We ran DD-r²SCANH with spin-orbit coupling on ZnGe(BO3)2 in R-3 and found that its calculated band gap is 7.71 eV. When YZnF5 in C2/c is calculated with PBE0, the formation energy is -3.52 eV atom⁻¹.